Simulation summary

Task: estimate the mBEEF result for tetragonal Zr₂CuAu₃ intermetallic [P4mm, tetragonal] (remark: doubtful: it includes the strain energy of another functional's geometry).
Answer: formation energy -0.60 eV/atom

Q: What does GGA-PBEsol give for Fe2Si8As3P5 [P1] (P1 order with 53% unlike pairs)?
A: The formation energy is -0.28 eV/atom.

Task: estimate the PET-OMAD-S (machine-learned potential) result for hexagonal Cu₆Pd₂BiSb (copper palladium bismuth antimonide) [P6̄m2, hexagonal].
Answer: formation energy 0.23 eV/atom

Task: estimate the optPBE-vdW result for orthorhombic Cu₂ZnGeSTe₃ [Aem2, orthorhombic] (remark: doubtful: it includes the strain energy of another functional's geometry).
Answer: formation energy -0.22 eV/atom